{"compound": "diiridium phosphide", "space_group": "Fm-3m", "method": "DFT-r2SCAN", "remark": "not checked against measurements; the lattice has imaginary phonons at 295 K in one or more functionals", "resistivity–mean free path product, constant-λ approximation [×10⁻¹⁶ Ω m²]": 9.18}
{"compound": "molybdenum diphosphide", "space_group": "Cmc21", "system": "r2SCAN structure, axes a < c < b", "method": "DFT-HSE06", "ρλ along the a axis at constant λ [×10⁻¹⁶ Ω m²]": 62.8, "ρλ along the b axis at constant λ [×10⁻¹⁶ Ω m²]": 144, "ρλ along the c axis at constant λ [×10⁻¹⁶ Ω m²]": 47.1, "ρ0λ from the directionally averaged conductivity in the constant-mean-free-path approximation [×10⁻¹⁶ Ω m²]": 68.0}
{"compound": "Li2 Pd1 Sb1", "space_group": "F-43m", "system": "r2SCAN structure", "method": "DFT-r2SCAN", "resistivity–mean free path product, constant-λ approximation [×10⁻¹⁶ Ω m²]": 11.7}
{"compound": "Lu5Ge3C", "space_group": "P63/mcm", "system": "r2SCAN structure", "method": "DFT-PBEsol", "ρλ along the a axis at constant λ [×10⁻¹⁶ Ω m²]": 44.9, "ρλ along the c axis at constant λ [×10⁻¹⁶ Ω m²]": 13.5, "ρ0λ from the directionally averaged conductivity in the constant-mean-free-path approximation [×10⁻¹⁶ Ω m²]": 25.3}
{"compound": "Li3 Pd1", "space_group": "Fm-3m", "system": "r2SCAN structure", "method": "DFT-HSE06", "resistivity–mean free path product, constant-λ approximation [×10⁻¹⁶ Ω m²]": 13.3}
{"compound": "Lu5 Tl3", "space_group": "P63/mcm", "system": "r2SCAN structure", "method": "DFT-PBEsol", "ρλ along the a axis at constant λ [×10⁻¹⁶ Ω m²]": 28.5, "ρλ along the c axis at constant λ [×10⁻¹⁶ Ω m²]": 27.0, "ρ0λ from the directionally averaged conductivity in the constant-mean-free-path approximation [×10⁻¹⁶ Ω m²]": 28.0}
{"compound": "cubic niobium monocarbide", "method": "LAK", "remark": "not checked against measurements", "resistivity–mean free path product, constant-λ approximation [×10⁻¹⁶ Ω m²]": 7.15}
{"compound": "FeB-type HfSi", "space_group": "Pnma", "method": "LAK", "remark": "not checked against measurements", "ρλ along the a axis at constant λ [×10⁻¹⁶ Ω m²]": 32.9, "ρλ along the b axis at constant λ [×10⁻¹⁶ Ω m²]": 28.9, "ρλ along the c axis at constant λ [×10⁻¹⁶ Ω m²]": 35.1, "direction-averaged ρ₀λ product (constant mean free path approximation) [×10⁻¹⁶ Ω m²]": 32.1}
{"compound": "Al4Ca", "space_group": "I4/mmm", "method": "LAK", "remark": "not checked against measurements", "ρλ along the a axis at constant λ [×10⁻¹⁶ Ω m²]": 15.8, "ρλ along the c axis at constant λ [×10⁻¹⁶ Ω m²]": 38.2, "direction-averaged ρ₀λ product (constant mean free path approximation) [×10⁻¹⁶ Ω m²]": 19.7}
{"compound": "LiCu2Ge", "space_group": "Fm-3m", "method": "DFT-HSE06", "remark": "not checked against measurements", "resistivity–mean free path product, constant-λ approximation [×10⁻¹⁶ Ω m²]": 9.42}
{"compound": "MnP-type palladium monosilicide", "space_group": "Pnma", "method": "DFT-HSE06", "remark": "not checked against measurements", "ρλ along the a axis at constant λ [×10⁻¹⁶ Ω m²]": 10.9, "ρλ along the b axis at constant λ [×10⁻¹⁶ Ω m²]": 14.9, "ρλ along the c axis at constant λ [×10⁻¹⁶ Ω m²]": 16.6, "direction-averaged ρ₀λ product (constant mean free path approximation) [×10⁻¹⁶ Ω m²]": 13.7}
{"compound": "Ba1 Pt1 Si3", "space_group": "I4mm", "system": "r2SCAN structure", "method": "LAK", "ρλ along the a axis at constant λ [×10⁻¹⁶ Ω m²]": 14.7, "ρλ along the c axis at constant λ [×10⁻¹⁶ Ω m²]": 22.9, "ρ0λ from the directionally averaged conductivity in the constant-mean-free-path approximation [×10⁻¹⁶ Ω m²]": 16.7}